DFT results

With r2SCAN+rVV10, we obtain for Sn_5 adsorbed on pristine CoSi2(111) with an outermost Si-Co-Si trilayer (energetically best arrangement flat on the substrate) a minimum intra-cluster Sn-Sn bond length of 3.29 Å, a distance to the nearest surface Co atom of 2.69 Å, a cluster net charge from Bader analysis of 1.46 e, a cluster net spin magnetic moment from Hirshfeld analysis of 0.0 μB and an adhesion energy relative to the free cluster frozen in its supported geometry (positive = bound) of 11.66 eV.
Calculations on an adsorbed tin cluster of 2 atoms on clean RuO2(110) (minimum-energy piled-up or vertical arrangement) with PBEsol (remark: the slab's magnetism may be an artefact) yield a minimum intra-cluster Sn-Sn bond length of 2.78 Å, a distance to the nearest surface O atom of 2.04 Å, a cluster net charge from Bader analysis of 1.16 e, a cluster net spin magnetic moment from Hirshfeld analysis of 1.7 μB and an adhesion energy relative to the free cluster frozen in its supported geometry (positive = bound) of 2.17 eV.